Computed values

polar orthorhombic (Pca21) Hf0.5Zr0.5O2 with Gd on 6.25% of the cation sites and compensating vacancies on 1.56% of the O sites, (001) film at +3% biaxial strain, one quasi-random Hf15Zr15Gd2O63 cell by DFT-PBEsol (remark: not checked against measurements) → average low-frequency dielectric constant at constant strain 28.9, static dielectric constant perpendicular to the film plane at constant strain 30.1, average ion-clamped dielectric constant ε∞ 5.23, static dielectric tensor component ε11 at fixed strain, with 1 along the long axis a 22.9, ε22^S (static) 33.9, static k value along the polar c axis at fixed strain 30.1
pristine Rh(111), Sn atom (in C6H18N3Sn; bonded to 3 N, and to Rh of the surface) of reacted Sn(NMe2)4 (split into C6H18N3Sn (on Rh) and C2H6N (on Rh)), surface concentration Γ = 1.01 nm⁻² by r²SCAN ΔSCF on r²SCAN+rVV10 geometries (remark: not checked against measurements; other products may be lower) → core-level Sn 3d5/2 binding-energy shift (relative to Sn bonded to 4 N in gaseous Sn(NMe2)4, after adding the adsorbate-free surface's work function) -0.70 eV, initial-state part of the Sn 3d5/2 shift (relative to Sn bonded to 4 N in gaseous Sn(NMe2)4, after adding the adsorbate-free surface's work function) 1.63 eV, final-state (screening) part of the Sn 3d5/2 shift (relative to Sn bonded to 4 N in gaseous Sn(NMe2)4, after adding the adsorbate-free surface's work function) -2.33 eV
(101) surface of α-cristobalite SiO₂ with a single-silanol density of 4.9 nm⁻², surface O atom (bonded to H and Si, and to Al of the adsorbate; donating an H bond to O; level with the adsorbate-free surface's top heavy atom) beside intact adsorbed AlF3, surface concentration Γ = 0.61 nm⁻² by PBEsol ΔSCF on r²SCAN+rVV10 geometries (remark: its lab check passed, but had no case like this) → O 1s XPS peak position on a binding-energy scale zeroed at the adsorbate-free surface's vacuum level and calibrated with one measured line 540.32 eV, O 1s chemical shift referenced to the substrate's own O 1s line 2.37 eV
a-InGaZnO₄ (6.9 OH/nm²), N atom (bonded to 2 C and Si; accepting an H bond from O) of intact adsorbed SiMe2(NMe2)2, surface concentration Γ = 0.86 nm⁻² by PBEsol ΔSCF on r²SCAN+rVV10 geometries (remark: not checked against measurements; one small patch, and a learned potential made the glass; the surface is metastable, as it has a lower form; a bond of the surface opens) → N 1s BE shift referenced to N attached to 2 C and one Si in BDMADMS vapor 0.06 eV
bare W(110) surface, reaction [C4H10O3P]H* + HfI4 → [C4H10O3P]HfI3* + HI at a full inhibitor layer of butylphosphonic acid (bound by BuPO3H2 → PC4H10O3* + ½ H2; 5.4 per nm²), at a gas pressure of 10 Pa, in a 1.48 nm² simulation cell by transition-state theory on rev-vdW-DF2//r²SCAN+rVV10 (remark: not checked against measurements; from a constrained structure, not a true saddle; with estimated vibrations) → Arrhenius activation energy at 250 °C, relative to the adsorbed state 4.43 eV, log10[k(250 °C)/s⁻¹] for the adsorbed precursor state reacting -30.6, log10 of the reactive uptake coefficient at 250 °C -44.0
reaction in which H₂PO₄⁻ helps water split the Si–N bond of the silicon nitride model fragment Si(NH₂)₃-N(SiH₃)₂ in an aqueous medium, 3 additional explicit H₂O, etchant at 1 mol L⁻¹, associative reaction path by ωB97M-V/SMD//B3LYP-D4 (remark: this method missed its lab check) → ΔG of the reactant complex vs. separated reactants (25 °C) 24.0 kJ/mol, ΔG‡(TS1) vs. separated reactants (Si–O formation, 25 °C) 50.8 kJ/mol, ΔG(INT1, adduct) at 25 °C relative to separated reactants 19.2 kJ/mol, Gibbs free energy of the second intermediate (adduct) relative to the separated reactants at 25 °C 2.7 kJ/mol, TS3 free energy referenced to the free reactants (H transfer, 25 °C) 29.9 kJ/mol, Gibbs energy of the third reaction intermediate (adduct) minus the summed Gibbs energies of the individual reactants at 25 °C 21.9 kJ/mol
a-In–Ga–Zn–O with cation ratio In:Ga:Zn = 3:2:1, O atom (bonded to 2 In and 2 Ga; 3.64 Å from the defect) at an O vacancy (charge +2; the missing O was bonded to 2 In and 1 Ga; nearest metals In at 2.2 Å, Ga at 2.3 Å, In at 2.6 Å, In at 3.0 Å and Ga at 3.4 Å) by DFT-r2SCAN (remark: such values missed their lab check; a learned potential made the glass) → ¹⁷O NMR quadrupolar coupling parameter C_Q 3.03 MHz, asymmetry parameter η of the electric field gradient tensor 0.89
SiH3(NMe2) adsorbed on Ir(111), with a quarter layer of O in fcc hollows (2×2), coverage 0.98 × 10¹⁴ cm⁻², molecular state by r²SCAN+rVV10 (remark: at best metastable, as a reacted form is lower in r2SCAN+rVV10) → net atoms-in-molecules (Bader) charge on the adsorbate 0.24 e, ΔΦ -1.13 eV